Within DFT (PBEsol), Li2CuInAs2 (space group R3m) (at a pressure of 10 GPa) is found to have a volume of 16.0 Å³/atom.

GaAlAs2 (space group P3m1) was studied in PET-OMat-S (machine-learned potential), where its volume equals 23.7 Å³/atom.

Within SevenNet-0+D3(BJ) (machine-learned potential), RbKSn2O3 (space group R-3m) (+0.5% biaxial strain in the (0001) plane) is found to have a volume of 21.9 Å³/atom.

CaGa2As2 (space group P21/c) was studied in PET-OMat-S (machine-learned potential), where its volume equals 23.5 Å³/atom.

In2Ga3AuSb6 (space group P3m1) was studied in DFT-LDA, where its volume equals 29.7 Å³/atom.

orthorhombic RbCaBr$_2$I (space group Pmma) (+2.4% uniaxial strain along [001]) was studied in DFT (PBE), where its volume equals 41.4 Å³/atom.

tetragonal CuAsTe$_2$ (space group P-4m2) was studied in SevenNet-0 (machine-learned potential), where its volume equals 28.6 Å³/atom.

Within DFT (PBE), rhombohedral Li$_2$TaVO$_6$ (space group R3) (+1% uniaxial strain along [0001]) is found to have a volume of 10.4 Å³/atom.

HfGe4SiN8 (space group R3m) (+0.8% biaxial strain in the (10-10) plane) was studied in SevenNet-0 (machine-learned potential), where its volume equals 10.6 Å³/atom.

Within DFT (PBE), hexagonal MoNbN$_2$ (space group P-6m2) (+1.6% uniaxial strain along [0001]) is found to have a volume of 10.5 Å³/atom.

Within DFT (PBE), Sr2CrReO6 (space group Fm-3m) (-1.5% biaxial strain in the (111) plane) (remark: doubtful) is found to have a volume of 12.0 Å³/atom.

Within DFT (PBE), orthorhombic Zr$_3$CN$_2$ (space group Immm) is found to have a volume of 12.5 Å³/atom.